orthorhombic Cd1 Ga4 O8 Sr1 (Imm2) / r²SCAN / energy above hull: 36 meV/atom / cohesive energy: 4.76 eV/atom / density: 5.43 g/cm³
tetragonal Au1 In8 Y2 (P4/mmm) / r²SCAN / plasma frequency: 4.69 eV / rms Fermi velocity: 7.50 ×10⁵ m/s / resistivity times mean free path: 17.9 ×10⁻¹⁶ Ω m² / lowest plasma frequency: 3.65 eV / highest plasma frequency: 5.13 eV / resistivity times mean free path along best axis: 15.6 ×10⁻¹⁶ Ω m²
orthorhombic La1 Sc4 Y1 (Cmcm) / r²SCAN / bulk modulus: 44 GPa
β-VO(SO4) / r²SCAN+U / quadrupole coupling size (S): 2.38 MHz / highest NQR line (S): 1.37 MHz
orthorhombic F6 Rb2 V1 (Immm) / r²SCAN+U / hole mass (along a): 24 m_e
tetragonal As2 O2 Ti1 Y2 Zn1 (P-4m2) / r²SCAN / field gradient Vzz (Zn): 3.43 ×10²¹ V/m² / field gradient's asymmetry (Zn): 0.01 / quadrupole coupling size (Zn): 10.1 MHz / highest NQR line (Zn): 3.04 MHz / field gradient Vzz (As): 12.5 ×10²¹ V/m² / field gradient's asymmetry (As): 0.70
monoclinic Pt7 Rh5 (C2/m) / r²SCAN / elastic constant (C46): -0.4 GPa
hexagonal Al3 Co1 Er2 (P6_3/mmc) / r²SCAN / shear modulus: 65.8 GPa / Young's modulus: 159 GPa / Poisson ratio: 0.21 / density: 7.18 g/cm³ / hydrostatic bulk modulus: 92.0 GPa / universal anisotropy index: 0.01